DFT results

reaction step from RuF5* and SiH3* to RuF4* and SiH3F* on the Ru(0001) facet / rev-vdW-DF2 (remark: a lower path, on which other bonds change too, may exist; a reactant or product has no intact minimum; further bonds break past the saddle) / Ru-F distance in the transition state (breaking bond): 1.91 Å / F-Si distance in the transition state (forming bond): 2.40 Å / magnitude of the transition state's imaginary frequency (rigid slab): 143 cm-1 / net Bader charge on the adsorbate in the transition state: -1.11 e / zero-point correction to the forward barrier: 0.01 eV
bond scission of adsorbed SiH2CH3 that gives CH3* and SiH2* on Si-terminated MoSi2(112) with the tetragonal crystal structure / harmonic transition-state theory on r²SCAN+rVV10//rev-vdW-DF2 (remark: the same calculation in rev-vdW-DF2 missed its lab check on barriers; only an estimate, as no saddle converged) / log10 of the forward rate constant in s⁻¹ (200 °C): 2.9 / log10 of the forward rate constant in s⁻¹ (300 °C): 4.5 / log10 of the forward rate constant in s⁻¹ (400 °C): 5.7 / log10 of the backward rate constant in s⁻¹ (300 °C, per site at unit coverages): 0.8
cubic ceric oxide, Na_{i} defect / r²SCAN with HSE06 band edges (remark: a lower state may be missing; a further charge may be stable) / only stable charge: 1 e
gas-phase elimination of the NH2⁻ anion from ReO3(NH2)⁻ to leave ReO3 / ωB97M-V//ωB97X-D3(BJ) (remark: not checked against measurements) / dissociation energy at 0 K: 4.80 eV
decomposition of chemisorbed or physisorbed CH3NHCH2CH to surface-bound CH3NCH2CH and H on Ni/Si-terminated NiSi(111) / rev-vdW-DF2 (remark: the surface itself rearranges; the barrier may be far too high, as the path may not begin at the reactant's lowest pose) / N-H distance in the transition state (breaking bond): 1.52 Å / magnitude of the transition state's imaginary frequency (rigid slab): 1133 cm-1 / net Bader charge on the adsorbate in the transition state: -1.69 e / zero-point correction to the forward barrier: -0.24 eV
Br transfer from adsorbed SiBr3 to the Si/Ti-terminated C54-TiSi2(131) surface (unit cell with a < b < c) to give SiBr2* and Br* / RPBE//rev-vdW-DF2 (remark: a reactant or product has no intact minimum; further bonds break past the saddle) / activation barrier from the adsorbed reactant: 0.07 eV
wurtzite GaN (space group P63mc), Mg on Ga's site / r2SCAN meta-GGA / Bader charge of the Mg atom (defect charge -1): 1.69 e
(101)-oriented α-cristobalite SiO2 with a single-silanol surface concentration of 4.9 × 10¹⁴ cm⁻², C atom (in C5H13O2Si; bonded to 3 H and C) of the adsorbed product of the step O-H* + Si(nPr)(OMe)3 → O-Si(nPr)(OMe)2* + MeOH, surface coverage 0.61 nm⁻² / r²SCAN ΔSCF on r²SCAN+rVV10 geometries (remark: not checked against measurements; the product may have lower forms) / core-level C 1s binding-energy shift (relative to C bonded to 3 H and C in gaseous Si(nPr)(OMe)3): -0.22 eV / initial-state part of the C 1s shift (relative to C bonded to 3 H and C in gaseous Si(nPr)(OMe)3): 0.54 eV / final-state (screening) part of the C 1s shift (relative to C bonded to 3 H and C in gaseous Si(nPr)(OMe)3): -0.76 eV
bare Cu(111), surface Cu atom (bonded to 9 Cu, and to Cl of the adsorbate; level with the adsorbate-free surface's top heavy atom; one of 4 alike) beside intact adsorbed MoCl5, coverage 1.14 per nm² / r²SCAN ΔSCF on r²SCAN+rVV10 geometries (remark: its lab check passed, but had no case like this; may include a change of magnetic state) / core-level Cu 2p3/2 binding energy (from the Fermi level, calibrated to one measured line): 932.59 eV / core-level Cu 2p3/2 binding-energy shift (relative to the substrate's own line): -0.21 eV / final-state (screening) part of the Cu 2p3/2 shift (relative to the substrate's own line): 0.14 eV
amorphous In-Ga-Zn-O (In:Ga:Zn = 4:2:3), In atom (bonded to 5 O; to 6 O without the defect; 2.16 Å from the defect) at an O vacancy holding one H (charge -1; as H on metal; the missing O was bonded to 3 In and 1 Zn; nearest metals In at 1.9 Å, In at 2.2 Å, In at 2.2 Å, In at 2.4 Å and Zn at 2.9 Å) / HSE06 on r²SCAN geometries (remark: such values missed their lab check, which had only other elements; a learned potential made the glass; it may ionize in a larger cell; metals trap two of the electrons, and in HSE06 such forms are almost never as stable as charge +1) / quadrupole coupling C_Q of ¹¹⁵In: -367 MHz
Al(CH3CH(CH2)CH3)Br2 adsorbed on Al-terminated Al3Ta(110) / r²SCAN+rVV10//rev-vdW-DF2 (remark: the same calculation in rev-vdW-DF2 missed its lab check) / adsorption energy (negative if bound): -2.34 eV / formation energy (against Al(s), HBr(g), CH4(g) and H2(g)): -1.70 eV
amorphous InGaZnO4, O atom (bonded to 2 In, 1 Ga and 1 Zn; 3.65 Å from the defect) at an O vacancy (charge +2; the missing O was bonded to 2 In and 2 Ga; nearest metals Ga at 2.2 Å, In at 2.3 Å, Ga at 2.3 Å, In at 2.7 Å and Zn at 3.0 Å) / r2SCAN meta-GGA (remark: such values missed their lab check; a learned potential made the glass; includes a lasting rearrangement of the glass) / quadrupole coupling C_Q of ¹⁷O: -3.32 MHz / field-gradient asymmetry η: 0.42
bare monoclinic ZrO2(-111), C atom (bonded to 3 H and N; one of 4 alike) of intact adsorbed SiMe2(NMe2)2, coverage 0.75 per nm² / HSE06 ΔSCF on r²SCAN+rVV10 geometries (remark: not checked against measurements) / core-level C 1s binding-energy shift (relative to C bonded to 3 H and N in gaseous SiMe2(NMe2)2): -0.06 eV
fluorinated rutile SnO2(110) surface with 4.7 terminal and 4.7 bridging F atoms per nm², in which 4.7 O atoms per nm² are then each replaced by 2 F, surface area of 1.29 nm² per cell / HSE06//r²SCAN+rVV10 (remark: a rebuilt layer, which a real surface needn't reach; sensitive to the slab's thickness) / shift of the vacuum level from the unmodified surface (against the potential deep in the slab): 0.70 eV
indium monophosphide (InP), Re_{In} defect / HSE06 hybrid DFT (remark: a charge may not be stable) / highest stable charge: 2 e
gaseous RuOI, name: iodooxoruthenium / B2GP-PLYP-D3(BJ)//ωB97X-D3(BJ) (remark: not checked against measurements; a ground state's spin is unsure; lacks the spin-orbit correction) / vertical ionization energy: 9.21 eV
surface reaction (CH3)3CNH2(ads) → CH3C(CH3)CH3(ads) + NH2(ads) on Mo/N-terminated β-Mo2N(001) / r²SCAN+rVV10//rev-vdW-DF2 (remark: the same calculation in rev-vdW-DF2 missed its lab check) / activation barrier from the adsorbed reactant: 1.38 eV / energy of the transition state relative to the gas-phase reactant: -0.37 eV
gas-phase dissociation TiF4(NCMe) → TiF4 + MeCN, NCMe: acetonitrile / PBE0-D3(BJ)//ωB97X-D3(BJ) (remark: not checked against measurements) / bond dissociation energy at 0 K: 0.50 eV
SiBr2N(CH3)2/TaSi2(10-12) (Si-terminated) / optB88-vdW//rev-vdW-DF2 (remark: the same calculation in rev-vdW-DF2 missed its lab check) / formation energy (against CH4(g), NH3(g), SiH4(g), HBr(g) and H2(g)): -1.96 eV
MoOCl4 on an initially clean (111) surface of Cu2O, molecular adsorbate, areal density 0.81 nm⁻² / HSE06-D3//r²SCAN+rVV10 (remark: not checked against measurements; partly dissociated, with a bond stretched by over 18%; the gap nearly closes, so it's sensitive to the cell and method; distant slab atoms move, so it may depend on the cell's size; the surface is metastable, as it has a lower form; at best metastable, as a reacted form is lower in r2SCAN+rVV10) / adsorption energy (negative if bound): -3.70 eV
H2F3⁻-induced splitting of the Si–N bond of the water-solvated silicon nitride cluster Si(NH2)2F-NHSiH3, microsolvated by 3 extra waters, 1 mol/L etchant, associative route / ωB97M-V/SMD//B3LYP-D4 (remark: this method missed its lab check) / Gibbs energy of the reactant complex relative to the separated reactants (25 °C): 11.4 kJ/mol / Gibbs energy of the first transition state relative to the separated reactants (Si-F forms, 25 °C): 34.8 kJ/mol / Gibbs energy of the first intermediate relative to the separated reactants (adduct, 25 °C): -40.8 kJ/mol / Gibbs energy of the second transition state relative to the separated reactants (H transfer, 25 °C): -20.3 kJ/mol / Gibbs energy of the second intermediate relative to the separated reactants (adduct, 25 °C): -44.9 kJ/mol / Gibbs energy of the third transition state relative to the separated reactants (Si-O forms, 25 °C): -19.2 kJ/mol
amorphous HfO2 with 6.7×10¹⁴ OH/cm², methoxo(methyl)bis(methylcyclopentadienyl)hafnium adsorbed on a full inhibitor layer of acetic acid (bound by AcOH + OH* → C2H3O2* + H2O; 6.7 per nm²), A = 1.19 nm² per cell / transition-state theory on r²SCAN+rVV10 (remark: not checked against measurements; one patch of a glass that a learned potential made; with estimated vibrations) / Arrhenius activation energy of molecular desorption (250 °C): 0.76 eV / log10 of the prefactor of molecular desorption in s⁻¹ (250 °C): 18.8 / log10 of the rate constant of molecular desorption in s⁻¹ (150 °C): 9.6 / log10 of the rate constant of molecular desorption in s⁻¹ (250 °C): 11.4 / log10 of the rate constant of molecular desorption in s⁻¹ (350 °C): 12.6
β-Ga2O3 (C2/m) with Mo on 8.33% of the Ga sites (3.2×10²¹ cm⁻³), periodic array of neutral dopants, site beside 6 O, at the undoped r2SCAN lattice, no spin-orbit coupling / TASK on r²SCAN geometries (remark: not checked against measurements; other states lie between the host-like edges) / theoretical change in the band gap on doping (between the host-like band edges): 0.315 eV
AuCu3-type YPt3, r2SCAN-relaxed structure / r²SCAN + SOC / mean Fermi velocity: 4.67 ×10⁵ m/s
β-Si3N4(10-10) with 4.5 NH2 and 4.5 NH per nm², Si atom (in C3H9Si; bonded to 3 C, and to N of the surface) of the adsorbed product of the step N-H* + SiMe3(NMe2) → N-SiMe3* + HNMe2, coverage 0.76 per nm² / r²SCAN ΔSCF on r²SCAN+rVV10 geometries (remark: its lab check passed, but had no case like this; the product may have lower forms) / core-level Si 2p3/2 binding energy (from the vacuum level of the adsorbate-free surface, calibrated to one measured line): 105.06 eV / core-level Si 2p3/2 binding-energy shift (relative to the substrate's own line): -0.51 eV / initial-state part of the Si 2p3/2 shift (relative to the substrate's own line): -0.78 eV / final-state (screening) part of the Si 2p3/2 shift (relative to the substrate's own line): 0.27 eV
SiGe:N (F-43m, N_N = 2.2×10²⁰ cm⁻³, 0.926% of Si sites), atomically ordered alloy, neutral dopants on a regular lattice, r2SCAN cell of the dopant-free crystal, SOC off / r2SCAN meta-GGA (remark: not checked against measurements) / theoretical change in the band gap on doping (between the host-like band edges): 0.034 eV
gas-phase reaction Al(C2H5)2(dmap) → Al(C2H5)(dmap) + C2H5, dmap: 1-dimethylamino-2-propoxide / r²SCAN-D4//PBE0-D3(BJ) (remark: not checked against measurements) / reaction enthalpy at 298 K: 306.0 kJ/mol
HfZrO4 (space group Pc), interstitial O next to interstitial O, polar orthorhombic phase, Hf and Zr in alternate (001) planes, charge +1, spin 1/2, about C1 symmetry, nucleus: O with 1 O at 1.43 Å, 1 Zr at 2.10 Å and 1 Hf at 2.13 Å, part of the defect, 2.58 Å from the atom with the most spin / r²SCAN on HSE06 geometries (remark: this charge is never the stable one) / quadrupole coupling eQVzz/h of ¹⁷O: -17.7 MHz / net spin on the atom (in its Voronoi cell): 0.035 electrons
gadolinium-doped ZrO2 in the polar Pca2_1 phase, Gd on 6.25% of cation sites with compensating V_O on 1.56% of O sites, epitaxially strained to the (111) plane of the polar phase at -2% biaxial strain, in its own lowest-energy orientation, single Zr30Gd2O63 SQS / r²SCAN+rVV10 (remark: the best-oriented polar phase is strongly distorted) / volume per cation site: 33.84 Å³ / mean polar displacement of the anions from their fluorite sites: 0.185 Å / mean in-plane stress (positive if tensile): -4.9 GPa
interstitial H in amorphous In-Ga-Zn oxide (In:Ga:Zn = 5:1:3), 168-atom sample no. 5, Fermi level at the conduction band minimum, against ½H2 / HSE06 (relaxed in HSE06) (remark: a learned potential made the glass; not checked against measurements) / formation energy at the most stable site (charge +1): -1.60 eV / formation energy at the most stable site (charge -1, counting only the hydride at -1): 1.03 eV / formation energy at the most stable site (charge -1, as a hydroxyl beside two trapped electrons): 0.34 eV
BuPO3H2 adsorbed on hydroxylated α-Al2O3(0001), with 15.3 bridging OH per nm², molecular adsorbate, areal density 0.73 nm⁻² / r²SCAN+rVV10 / deformation energy of the surface: 0.61 eV / deformation energy of the adsorbate: 0.45 eV / interaction energy of the deformed adsorbate and surface: -2.64 eV / nonlocal dispersion term of the adsorption energy: -0.34 eV
elemental silicon (Si), (Zn_{Si}–Cu_{i}) defect complex, charge +1, spin 1, about C3v symmetry, nucleus: Zn with 4 Si at 2.27 to 2.56 Å and 1 Cu at 2.34 Å, part of the defect, 2.55 Å from the atom with the most spin / DD-PBE0 on HSE06 geometries (remark: the ground state is unsure; probably depends on the cell's size) / quadrupole coupling eQVzz/h of ⁶⁷Zn: -41.0 MHz / net spin on the atom (in its Voronoi cell): 0.155 electrons